non-crystalline In–Ga–Zn oxide with [In]:[Ga]:[Zn] = 2:1:2, Ga atom (bonded to 4 O and 1 H; to 4 O without the defect; 1.86 Å from the defect) at an O vacancy with one H 2.9 Å away (charge -1; as H on metal; the missing O was bonded to 2 Ga and 1 Zn; the metals nearest to the vacant site are In at 2.1 Å, In at 2.1 Å, Zn at 2.2 Å, Zn at 3.3 Å and Ga at 3.4 Å); r²SCAN (remark: not checked against measurements; a learned potential made the glass; it may ionize in a larger cell; metals trap two of the electrons, and in HSE06 such forms are almost never as stable as charge +1; includes a lasting rearrangement of the glass; without the cell's charged background, about 0.2 eV higher per unit of positive charge; with the core hole its sign may differ); initial-state Ga 1s core-level binding energy shift relative to the Ga average in the defect-free film: 0.04 eV; ΔE_B(Ga 1s, initial state) with respect to the same site in the defect-free cell: -0.09 eV